Relaxed structures from a DFT study of Te on Ru's site at the coherent twin boundary on (10-11) in Ru (P63/mmc)

They can include metastable forms and reference structures, such as a clean host or a free molecule. Learned potentials proposed many of the starting structures, and made any amorphous part.

A guest at one site (Ru251Te), relaxed in r2SCAN:
252
Lattice="0 -9.7272 0 9.465 4.8636 0 0 0 37.0777" pbc="T T T"
Ru 8.107 -4.656 0.797
Ru 2.704 -4.575 0.802
Ru 5.41 -4.645 0.806
Ru 1.323 0.164 0.791
Ru 4.085 0.164 0.791
Ru 6.767 0.208 0.797
Ru 9.464 0.219 0.806
Te 2.704 -7.261 1.144
Ru 1.34 -2.403 1.148
Ru 4.068 -2.403 1.148
Ru 6.769 -2.407 1.149
Ru 9.402 -2.396 1.131
Ru 5.471 2.467 1.131
Ru 8.105 2.457 1.149
Ru 6.768 -5.759 2.86
Ru 1.323 -5.73 2.903
Ru 4.086 -5.73 2.903
Ru 0.001 -0.921 2.856
Ru 2.704 -0.91 2.856
Ru 5.407 -0.921 2.856
Ru 8.106 -0.896 2.86
Ru 2.704 -3.532 3.203
Ru 5.416 -3.514 3.21
Ru 8.12 -3.522 3.204
Ru 6.753 1.341 3.204
Ru 9.457 1.35 3.21
Ru 1.332 -8.417 3.263
Ru 4.077 1.31 3.263
Ru 2.704 -6.896 4.937
Ru 5.411 -6.897 4.94
Ru 1.35 -2.039 4.933
Ru 4.058 -2.039 4.933
Ru 6.765 -2.035 4.935
Ru 9.463 -2.033 4.94
Ru 8.108 2.828 4.935
Ru 0 -9.514 5.241
Ru 2.704 0.197 5.247
Ru 5.409 0.214 5.241
Ru 6.76 -4.656 5.254
Ru 1.35 -4.644 5.267
Ru 4.059 -4.644 5.267
Ru 8.114 0.208 5.254
Ru 2.704 -3.17 6.95
Ru 1.351 -8.027 6.955
Ru 5.411 -3.165 6.954
Ru 8.11 -3.168 6.953
Ru 4.057 1.7 6.955
Ru 6.764 1.695 6.953
Ru 9.463 1.699 6.954
Ru 2.704 -5.751 7.339
Ru 5.411 -5.743 7.344
Ru 1.349 -0.876 7.347
Ru 4.059 -0.876 7.347
Ru 6.761 -0.878 7.343
Ru 9.462 -0.879 7.344
Ru 8.112 3.985 7.343
Ru 0.001 -9.179 9.227
Ru 1.353 -6.94 9.229
Ru 4.056 -6.94 9.229
Ru 1.353 -4.315 9.229
Ru 4.056 -4.315 9.229
Ru 6.761 -4.315 9.228
Ru -0.001 -2.075 9.227
Ru 2.704 -2.074 9.225
Ru 5.409 -2.075 9.227
Ru 8.113 -2.077 9.228
Ru 2.704 0.548 9.225
Ru 5.408 0.548 9.227
Ru 8.113 0.549 9.228
Ru 6.761 2.787 9.228
Ru 0 -5.746 11.113
Ru 2.704 -5.744 11.11
Ru 5.408 -5.746 11.113
Ru 1.353 -0.883 11.114
Ru 4.056 -0.883 11.114
Ru 6.761 -0.883 11.112
Ru 8.112 3.981 11.112
Ru 1.352 -8.032 11.504
Ru 0.001 -3.168 11.501
Ru 2.704 -3.167 11.501
Ru 5.408 -3.168 11.501
Ru 8.113 -3.168 11.503
Ru 4.057 1.695 11.504
Ru 6.76 1.695 11.503
Ru 0 -9.522 13.199
Ru 1.352 -4.659 13.2
Ru 4.056 -4.659 13.2
Ru 6.761 -4.659 13.2
Ru 2.704 0.205 13.199
Ru 5.409 0.205 13.199
Ru 8.113 0.204 13.2
Ru 0 -6.906 13.52
Ru 2.704 -6.905 13.52
Ru 5.408 -6.906 13.52
Ru 1.352 -2.042 13.52
Ru 4.057 -2.042 13.52
Ru 6.761 -2.042 13.52
Ru 8.113 2.822 13.52
Ru 1.352 -8.392 15.239
Ru 0 -3.528 15.239
Ru 2.704 -3.528 15.239
Ru 5.408 -3.528 15.239
Ru 8.113 -3.528 15.239
Ru 4.057 1.336 15.239
Ru 6.761 1.336 15.239
Ru 1.352 -5.77 15.586
Ru 4.057 -5.77 15.586
Ru 6.761 -5.77 15.586
Ru 0 -0.907 15.585
Ru 2.704 -0.907 15.585
Ru 5.408 -0.907 15.585
Ru 8.113 -0.906 15.586
Ru 0 -7.266 17.291
Ru 2.704 -7.266 17.29
Ru 1.352 -2.402 17.291
Ru 4.057 -2.402 17.291
Ru 6.761 -2.402 17.291
Ru 5.408 2.462 17.291
Ru 8.113 2.461 17.291
Ru 0 -4.647 17.632
Ru 2.704 -4.646 17.632
Ru 5.408 -4.647 17.632
Ru 8.113 -4.647 17.632
Ru 1.352 0.217 17.632
Ru 4.056 0.217 17.632
Ru 6.761 0.217 17.632
Ru 1.352 -6.138 19.343
Ru 4.057 -6.138 19.343
Ru 6.761 -6.138 19.343
Ru 0 -1.274 19.343
Ru 2.704 -1.274 19.343
Ru 5.408 -1.274 19.343
Ru 8.113 -1.274 19.343
Ru 0 -8.383 19.684
Ru 1.352 -3.519 19.684
Ru 4.056 -3.519 19.684
Ru 6.761 -3.519 19.684
Ru 2.704 1.345 19.684
Ru 5.408 1.345 19.684
Ru 8.113 1.345 19.684
Ru 0 -5.014 21.389
Ru 2.704 -5.014 21.389
Ru 5.409 -5.014 21.389
Ru 8.113 -5.014 21.389
Ru 1.352 -0.151 21.39
Ru 4.056 -0.151 21.39
Ru 6.761 -0.151 21.389
Ru 1.352 -7.256 21.736
Ru 4.056 -7.256 21.736
Ru 0 -2.393 21.736
Ru 2.704 -2.393 21.735
Ru 5.409 -2.393 21.736
Ru 8.113 -2.393 21.736
Ru 6.761 2.471 21.736
Ru 0 -8.743 23.454
Ru 1.352 -3.879 23.454
Ru 4.056 -3.879 23.454
Ru 6.761 -3.879 23.455
Ru 2.704 0.985 23.455
Ru 5.409 0.984 23.454
Ru 8.113 0.985 23.455
Ru 0 -6.126 23.775
Ru 2.704 -6.126 23.775
Ru 5.409 -6.126 23.775
Ru 1.352 -1.262 23.775
Ru 4.056 -1.262 23.775
Ru 6.761 -1.262 23.775
Ru 8.113 3.602 23.775
Ru 1.352 -7.616 25.473
Ru 4.056 -7.616 25.473
Ru 0 -2.753 25.472
Ru 2.704 -2.752 25.473
Ru 5.409 -2.753 25.472
Ru 8.113 -2.753 25.472
Ru 6.761 2.111 25.472
Ru 1.352 -5.038 25.862
Ru 4.056 -5.038 25.862
Ru 6.761 -5.039 25.863
Ru 0 -0.176 25.863
Ru 2.704 -0.175 25.863
Ru 5.408 -0.176 25.863
Ru 8.113 -0.175 25.863
Ru 1.352 -8.709 27.747
Ru 2.704 -6.468 27.746
Ru 0 -3.845 27.747
Ru 2.704 -3.845 27.747
Ru 5.408 -3.845 27.747
Ru 8.112 -3.845 27.747
Ru 1.353 -1.606 27.747
Ru 4.056 -1.606 27.747
Ru 6.76 -1.605 27.746
Ru 4.056 1.018 27.747
Ru 6.762 1.018 27.747
Ru 8.113 3.259 27.746
Ru 5.41 -6.469 27.75
Ru 9.464 -1.606 27.75
Ru 1.352 -5.041 29.632
Ru 4.057 -5.041 29.632
Ru 6.761 -5.04 29.632
Ru 0 -0.175 29.633
Ru 2.704 -0.178 29.631
Ru 5.409 -0.175 29.633
Ru 8.112 -0.177 29.632
Ru 1.352 -7.618 30.023
Ru 4.057 -7.618 30.023
Ru 0.001 -2.755 30.023
Ru 2.704 -2.757 30.022
Ru 5.408 -2.755 30.023
Ru 8.113 -2.751 30.02
Ru 6.761 2.112 30.02
Ru 2.704 -6.13 31.721
Ru 5.41 -6.127 31.719
Ru 1.351 -1.267 31.716
Ru 4.057 -1.267 31.716
Ru 6.763 -1.266 31.721
Ru 9.463 -1.263 31.719
Ru 8.111 3.597 31.721
Ru 1.35 -3.884 32.037
Ru 4.058 -3.884 32.037
Ru 6.759 -3.881 32.041
Ru 9.462 -3.883 32.038
Ru 2.704 0.982 32.04
Ru 5.412 0.98 32.038
Ru 8.114 0.982 32.041
Ru 1.347 -7.269 33.751
Ru 4.061 -7.269 33.751
Ru 2.704 -2.398 33.762
Ru 5.411 -2.393 33.762
Ru 8.111 -2.397 33.76
Ru 6.762 2.467 33.76
Ru 9.463 2.47 33.762
Ru 0.009 -5.022 34.114
Ru 2.704 -5.012 34.119
Ru 5.4 -5.022 34.114
Ru 8.116 -5.016 34.106
Ru 1.341 -0.166 34.097
Ru 4.067 -0.166 34.097
Ru 6.758 -0.153 34.106
Ru 1.347 -3.514 35.821
Ru 4.061 -3.514 35.821
Ru 6.762 -3.525 35.818
Ru 9.462 -3.529 35.815
Ru 2.704 1.307 35.76
Ru 5.411 1.334 35.815
Ru 8.111 1.339 35.818
Ru 1.309 -6.121 36.117
Ru 4.1 -6.121 36.117
Ru 5.415 -1.284 36.149
Ru 9.459 3.579 36.149
Ru 6.759 -6.145 36.157
Ru 2.704 -1.271 36.166
Ru 8.115 -1.281 36.157

A guest at one site (Ru251Te), relaxed in r2SCAN:
252
Lattice="0 -9.7272 0 9.465 4.8636 0 0 0 37.0777" pbc="T T T"
Ru 8.052 -4.654 0.817
Ru 2.716 -4.647 0.801
Ru 5.416 -4.644 0.802
Te 1.352 0.211 0.806
Ru 4.117 0.209 0.817
Ru 6.753 0.22 0.802
Ru 9.453 0.217 0.801
Ru 1.352 -2.472 1.147
Ru 4.058 -2.406 1.143
Ru 8.112 2.458 1.143
Ru 2.733 -7.214 1.158
Ru 6.756 -2.395 1.152
Ru 9.436 -2.35 1.158
Ru 5.414 2.469 1.152
Ru 1.352 -5.775 2.854
Ru 4.062 -5.762 2.871
Ru 6.761 -5.764 2.861
Ru 2.749 -0.926 2.905
Ru 5.408 -0.901 2.861
Ru 8.107 -0.899 2.871
Ru 9.421 3.938 2.905
Ru 2.709 -3.534 3.205
Ru 5.41 -3.523 3.209
Ru 8.11 -3.52 3.212
Ru 4.059 1.344 3.212
Ru 6.759 1.341 3.209
Ru 9.461 1.329 3.205
Ru 1.352 -8.356 3.267
Ru 2.716 -6.891 4.943
Ru 5.404 -6.904 4.933
Ru 1.352 -2.047 4.921
Ru 4.046 -2.035 4.926
Ru 6.765 -2.04 4.933
Ru 9.453 -2.028 4.943
Ru 8.123 2.828 4.926
Ru 1.352 -4.656 5.252
Ru 4.059 -4.659 5.251
Ru 6.759 -4.657 5.253
Ru 9.461 -4.648 5.262
Ru 2.709 0.216 5.262
Ru 5.411 0.206 5.253
Ru 8.111 0.204 5.251
Ru 5.407 -3.168 6.95
Ru 6.762 1.696 6.95
Ru 1.352 -8.029 6.952
Ru 2.706 -3.165 6.955
Ru 8.11 -3.167 6.955
Ru 4.06 1.696 6.955
Ru 9.463 1.698 6.955
Ru 0 -5.741 7.346
Ru 2.705 -5.741 7.346
Ru 5.41 -5.744 7.34
Ru 1.352 -0.879 7.342
Ru 4.059 -0.884 7.343
Ru 6.759 -0.88 7.34
Ru 8.111 3.98 7.343
Ru 0 -9.178 9.225
Ru 1.352 -6.937 9.226
Ru 4.056 -6.939 9.227
Ru 1.352 -4.313 9.23
Ru 4.056 -4.314 9.223
Ru 6.762 -4.317 9.23
Ru 0 -2.074 9.228
Ru 2.704 -2.074 9.228
Ru 5.411 -2.076 9.226
Ru 8.113 -2.075 9.227
Ru 2.704 0.549 9.225
Ru 5.408 0.546 9.23
Ru 8.113 0.549 9.223
Ru 6.758 2.788 9.226
Ru 0 -5.746 11.113
Ru 2.704 -5.746 11.113
Ru 5.409 -5.746 11.113
Ru 1.352 -0.882 11.112
Ru 4.057 -0.88 11.11
Ru 6.761 -0.883 11.113
Ru 8.113 3.984 11.11
Ru 1.352 -8.031 11.502
Ru 0 -3.167 11.502
Ru 2.704 -3.167 11.502
Ru 5.408 -3.169 11.502
Ru 8.113 -3.167 11.502
Ru 4.057 1.697 11.502
Ru 6.761 1.695 11.502
Ru 0 -9.522 13.199
Ru 1.352 -4.658 13.199
Ru 4.056 -4.658 13.199
Ru 6.76 -4.659 13.199
Ru 2.705 0.205 13.199
Ru 5.409 0.205 13.199
Ru 8.113 0.206 13.199
Ru 0 -6.905 13.52
Ru 2.704 -6.905 13.52
Ru 5.409 -6.905 13.52
Ru 1.352 -2.041 13.519
Ru 4.057 -2.041 13.52
Ru 6.761 -2.041 13.52
Ru 8.113 2.823 13.52
Ru 1.352 -8.392 15.239
Ru 0 -3.527 15.239
Ru 2.704 -3.527 15.239
Ru 5.409 -3.528 15.239
Ru 8.113 -3.527 15.238
Ru 4.056 1.336 15.238
Ru 6.761 1.336 15.239
Ru 1.352 -5.77 15.585
Ru 4.056 -5.77 15.585
Ru 6.761 -5.77 15.585
Ru 0 -0.906 15.585
Ru 2.704 -0.906 15.585
Ru 5.409 -0.906 15.585
Ru 8.113 -0.906 15.585
Ru 0 -7.265 17.29
Ru 2.704 -7.265 17.29
Ru 1.352 -2.402 17.29
Ru 4.056 -2.401 17.29
Ru 6.761 -2.402 17.29
Ru 5.409 2.462 17.29
Ru 8.113 2.462 17.29
Ru 0 -4.646 17.631
Ru 2.704 -4.646 17.631
Ru 5.408 -4.646 17.631
Ru 8.113 -4.646 17.631
Ru 1.352 0.217 17.631
Ru 4.056 0.217 17.631
Ru 6.761 0.217 17.631
Ru 1.352 -6.137 19.343
Ru 4.056 -6.137 19.343
Ru 6.761 -6.137 19.343
Ru 0 -1.274 19.343
Ru 2.704 -1.274 19.343
Ru 5.409 -1.274 19.343
Ru 8.113 -1.274 19.343
Ru 0 -8.382 19.684
Ru 1.352 -3.518 19.684
Ru 4.056 -3.518 19.684
Ru 6.761 -3.518 19.684
Ru 2.704 1.345 19.684
Ru 5.409 1.345 19.684
Ru 8.113 1.345 19.684
Ru 0 -5.014 21.389
Ru 2.704 -5.014 21.389
Ru 5.409 -5.014 21.389
Ru 8.113 -5.014 21.389
Ru 1.352 -0.15 21.389
Ru 4.056 -0.15 21.389
Ru 6.761 -0.15 21.389
Ru 1.352 -7.256 21.736
Ru 4.056 -7.256 21.735
Ru 0 -2.392 21.735
Ru 2.704 -2.392 21.735
Ru 5.409 -2.392 21.735
Ru 8.113 -2.393 21.735
Ru 6.761 2.471 21.735
Ru 0 -8.742 23.455
Ru 1.352 -3.879 23.454
Ru 4.056 -3.879 23.454
Ru 6.761 -3.879 23.454
Ru 2.704 0.985 23.455
Ru 5.409 0.985 23.454
Ru 8.113 0.985 23.454
Ru 0 -6.125 23.775
Ru 2.704 -6.125 23.775
Ru 5.409 -6.125 23.775
Ru 1.352 -1.262 23.775
Ru 4.056 -1.262 23.775
Ru 6.761 -1.262 23.775
Ru 8.113 3.602 23.775
Ru 1.352 -7.616 25.472
Ru 4.057 -7.617 25.472
Ru 0 -2.753 25.472
Ru 2.704 -2.753 25.472
Ru 5.409 -2.752 25.472
Ru 8.113 -2.753 25.472
Ru 6.761 2.111 25.472
Ru 1.352 -5.038 25.862
Ru 4.056 -5.039 25.863
Ru 6.76 -5.039 25.862
Ru 0 -0.175 25.862
Ru 2.704 -0.175 25.862
Ru 5.409 -0.175 25.862
Ru 8.113 -0.175 25.863
Ru 1.352 -8.708 27.747
Ru 2.706 -6.469 27.748
Ru 5.409 -6.468 27.747
Ru 0.001 -3.845 27.747
Ru 2.704 -3.845 27.747
Ru 5.408 -3.845 27.746
Ru 8.112 -3.846 27.747
Ru 1.352 -1.604 27.748
Ru 4.055 -1.606 27.745
Ru 6.761 -1.605 27.747
Ru 9.464 -1.605 27.748
Ru 4.057 1.018 27.747
Ru 6.761 1.019 27.746
Ru 8.114 3.258 27.745
Ru 1.352 -5.042 29.633
Ru 4.056 -5.041 29.633
Ru 6.762 -5.039 29.63
Ru 0 -0.175 29.631
Ru 2.704 -0.175 29.631
Ru 5.407 -0.175 29.63
Ru 8.113 -0.177 29.633
Ru 1.352 -7.617 30.023
Ru 4.056 -7.618 30.021
Ru 0.001 -2.753 30.022
Ru 2.704 -2.753 30.022
Ru 5.41 -2.756 30.021
Ru 8.113 -2.755 30.021
Ru 6.759 2.108 30.021
Ru 2.707 -6.131 31.716
Ru 5.408 -6.13 31.719
Ru 1.352 -1.264 31.723
Ru 4.06 -1.268 31.718
Ru 6.762 -1.266 31.719
Ru 9.462 -1.267 31.716
Ru 8.11 3.596 31.718
Ru -0.001 -8.75 32.039
Ru 1.352 -3.881 32.041
Ru 4.057 -3.885 32.038
Ru 6.758 -3.882 32.039
Ru 2.705 0.977 32.039
Ru 5.411 0.982 32.039
Ru 8.112 0.978 32.038
Ru 2.707 -2.407 33.747
Ru 9.463 2.457 33.747
Ru 4.055 -7.268 33.772
Ru 1.352 -7.25 33.767
Ru 5.407 -2.398 33.76
Ru 8.114 -2.405 33.772
Ru 6.763 2.465 33.76
Ru 2.706 -5.017 34.108
Ru 5.413 -5.022 34.105
Ru 8.111 -5.024 34.1
Ru 1.352 -0.162 34.102
Ru 4.058 -0.16 34.1
Ru 6.756 -0.158 34.105
Ru 9.463 -0.154 34.108
Ru 1.352 -3.519 35.825
Ru 4.064 -3.533 35.817
Ru 6.769 -3.526 35.822
Ru 9.444 -3.496 35.764
Ru 5.4 1.338 35.822
Ru 8.105 1.33 35.817
Ru 2.725 1.368 35.764
Ru 2.733 -1.319 36.119
Ru 9.436 3.544 36.119
Ru 6.753 -6.151 36.16
Ru 1.352 -6.136 36.165
Ru 4.055 -6.125 36.165
Ru 5.416 -1.287 36.16
Ru 8.114 -1.262 36.165
